Simulation summary

AlInO3 (R3c) by SevenNet-l3i5 (machine-learned potential) => G_VRH 91.92 GPa, isotropic Young's modulus in the Voigt–Reuss–Hill (VRH) scheme 233.1 GPa, maximum zone-centre phonon frequency ω_max of the modelled cell 668.5 1/cm, mixing enthalpy with respect to R-3c In2O3 and R-3c Al2O3 58.16 meV atom⁻¹, VRH Poisson's ratio 0.268, speed of sound (longitudinal, polycrystalline) 6.969 km s⁻¹
TiZrCS (R3m, no. 160), (11-20)-oriented surface, 10.0 Å film by GGA-PBE => surface formation energy 1.91 J m⁻²
NbSiAs (P4/nmm, no. 129) by r²SCAN => electronic DOS in a window of about ±0.2 eV centered on the Fermi energy 0.177 states/eV per atom
Fe3Co4Ni (Amm2) by PET-OMat-S (machine-learned potential) => ΔEf 0.03 eV/atom
Pt-Au compound Pt3Au (C2/c, no. 15), (001)-oriented surface, 4.6 Å film by GGA-PBEsol (remark: doubtful) => electronic DOS in a window of about ±0.2 eV centered on the Fermi energy 1.456 states/eV per atom
B2 KCl (Pm-3m) by GGA-PBEsol => static k value 7.8 [observed: KCl (Fm-3m): static permittivity 4.68 (temperature doubtful, printed as about 20 K)]
Au-Ag-In compound Au3AgIn (P3m1, no. 156), (11-20)-oriented surface, 9.2 Å film by GGA-PBE => avg. NN distance rNN 2.792 Å, film thickness measured between the outermost atomic centers 6.996 Å, shortest interatomic contact 2.745 Å
Zn2Cd4SSe5 (P3m1, no. 156), gold incorporated on the zinc sublattice (site 2 of 2), 1 in 6 by MACE-MPA-0 (machine-learned potential) => substitution energy 1.67 eV
ordered Mg0.5Zn0.5O (R-3m, no. 166), neutral magnesium-site vacancy, 32-atom cell, from the pure elements by GGA-PBE => defect formation enthalpy ΔHf 7.30 eV
Sr2Ag2AsPb (P-6m2, no. 187), (11-20)-oriented surface, 4.7 Å film by GGA-PBE => avg. NN distance rNN 2.887 Å, film thickness measured between the outermost atomic centers 3.176 Å, shortest interatomic contact 2.608 Å
BCT-ZnO, (100)-oriented surface, 8.3 Å film by GGA-PBEsol => surface formation energy 0.67 J m⁻²
zincblende HfC by GGA-PBE => theoretical Eg^dir 0.289 eV